Within r2SCAN+rVV10, from the Fermi surface, Na3Br in P4/nmm is found to have a mean plasma frequency of 3.53 eV.
Within r2SCAN+rVV10, from the Fermi surface, Ca2Cu2Br in #194 is found to have a mean plasma frequency of 4.07 eV.